DFT results

Task: estimate the LDA result for MgCd3Te4 [Cm] (Cm order with 46% unlike pairs) (remark: doubtful: it includes the strain energy of another functional's geometry).
Answer: energy of formation -0.47 eV/atom

Task: estimate the LDA result for ordered PbS0.5Se0.5 [R-3m].
Answer: bulk modulus 62 GPa

Task: estimate the PBE result for Al2S3 [R-3] (remark: without LO-TO splitting).
Answer: top optical phonon 443 cm-1

Q: What does r2SCAN+D3(BJ) give for ordered MoS0.5Se1.5 [Imm2] (-1% isotropic strain within the (010) plane)?
A: The hole mass (harmonic mean over directions) is 0.923 m_e.

Q: What does PBEsol give for ordered Sc0.75Al0.25N [C2/m]?
A: The theoretical band gap is 0.19 eV.

Q: What does HSE06@PBE give for SiO2 [P213]?
A: The theoretical band gap is 7.47 eV.
Experimentally, SiO2 (amorphous, fused silica) has a band gap of 9.0 eV (298 K).

Task: estimate the r2SCAN result for cubic NaTaO3 [Pm-3m] ((001) biaxial strain, ε∥ = +3%, ε⊥ = 0).
Answer: energy relative to the unstrained cell 34.31 meV/atom and mean in-plane stress, positive in tension 14.06 GPa

Q: What does PBE give for Sr2TiSnO6 [Fm-3m] (using the Ba2TiSnO6 cell parameters)?
A: The bulk modulus is 121 GPa.